{"formula": "monoclinic Mg7CaO2F12", "sg": "Pm, No. 6", "xc": "SevenNet-0 (machine-learned potential)", "bulk modulus B0 [GPa]": 80}
{"formula": "LiAg2", "sg": "P-3m1", "xc": "PET-OMat-S (machine-learned potential)", "bulk modulus B0 [GPa]": 57}
{"formula": "orthorhombic Hg5AgScZr", "sg": "Amm2, No. 38", "xc": "MACE-MPA-0 (machine-learned potential)", "bulk modulus B0 [GPa]": 70}
{"formula": "rhombohedral NbTaLi2O6", "sg": "R3, No. 146", "xc": "DFT-PBEsol", "bulk modulus B0 [GPa]": 88}
{"formula": "Cd4Hg2SeS5", "sg": "P3m1", "xc": "PET-OMat-S (machine-learned potential)", "bulk modulus B0 [GPa]": 50}
{"formula": "trigonal ordered InP0.5As0.5", "sg": "P3m1, No. 156", "xc": "PET-OMAD-S+D3(BJ) (machine-learned potential)", "bulk modulus B0 [GPa]": 64}
{"formula": "cubic ordered Mg0.25Zn0.75O", "sg": "P-43m, No. 215", "xc": "rigid-ion Morse (force field)", "bulk modulus B0 [GPa]": 143}
{"formula": "monoclinic NbTa5C6", "sg": "C2/m, No. 12", "xc": "SevenNet-0 (machine-learned potential)", "bulk modulus B0 [GPa]": 310}